First-principles data

Crystal  Space group  System  Functional  Remark  Result
OH-terminated amorphous SiO2 (4.1 OH nm⁻²)  -  band of the rock of CH3 bonded to N (mixed with the bend of OH bonded to Si; the 2nd highest in wavenumber of 4 such; one mode per cell) at the reacting site after the step O-H* + O-Hf(C5H5)(NMe2)2* → (O)2Hf(C5H5)(NMe2)* + HNMe2 (earlier: HfCp(NMe2)3 binds at O-H and loses NMe2 as HNMe2), lateral cell size 1.5 nm²  rev-vdW-DF2  such values missed their lab check in r2SCAN+rVV10; one small patch, and a learned potential made the glass; the product may have lower forms  harmonic vibrational wavenumber ν̃ 1123 cm^-1
diamond cubic Si  -  C–Sb complex (C_i–Sb_Si), charge 0, Cs symmetry, local vibrational mode: the highest of 3  DFT (r2SCAN)  -  ω_harm 1018 cm^-1; vibrational wavenumber in the harmonic approximation using a cell with 64 sites and a single k point 1045 cm^-1; harmonic frequency with ¹³C substituted for ¹²C at the defect C atom 985 cm^-1
beta-Si3N4  -  N-on-Si antisite defect (NSi), charge +1, Cs symmetry, local vibrational mode: the only one, mostly of atoms other than the defect's N, in a phonon gap  DFT (r2SCAN)  its lab check passed, but had no case like this  ω_harm 806 cm^-1
monoclinic HfO2  P21/c  Si–N complex (SiHf–NO), charge -1, at a 4-fold site of O, C1 symmetry, local vibrational mode: the 2nd highest of 2  PBEsol at r²SCAN's lattice  its lab check passed, but had no case like this; may lie within the host's longitudinal optical band  ω_harm 812 cm^-1
wurtzite AlN  P63mc  N–Hf complex (N_i–Hf_Al), charge -2, Cs symmetry, local vibrational mode: the highest of 3  PBEsol at r²SCAN's lattice  -  vibrational wavenumber in the harmonic approximation using a cell with 72 sites and a single k point 1044 cm^-1
Ge(100)-(2×1) with coadsorbed OH and H (one pair per dimer, all OH along one edge of the dimer row)  -  band of the rock of CH3 bonded to Si (mixed with the antisymmetric Si-C stretch of CH3 bonded to Si; the 2nd highest in wavenumber of 3 such; 2 modes per cell) at the reacting site after the step O-H* + SiMe3(NMe2) → O-SiMe3* + HNMe2, lateral cell size 1.3 nm²  rev-vdW-DF2  the product may have lower forms  intensity-weighted band center in the harmonic approximation 739 cm^-1
α-Al2O3  -  H–C complex (H_i–C_Al), charge +2, C1 symmetry, local vibrational mode: the 2nd highest of 6  DFT (r2SCAN)  its lab check passed, but had no case like this; may depend on the cell's size and k-points  ω_harm 1479 cm^-1; harmonic frequency with ¹³C substituted for ¹²C at the defect C atom 1436 cm^-1